{"formula": "monoclinic SnSi₂O₆(001) surface", "sg": "C2/c, No. 15", "case": "film 10.2 angstroms in thickness", "xc": "DFT (PBE)", "computed band gap [eV]": 1.4}